Compound & Space group & Functional & Remark & E$_{f}$ [eV/atom] \\
\hline
SnVS2Se2 & P-3m1 & GGA-PBE & doubtful: it includes the strain energy of another functional's geometry & -0.45 \\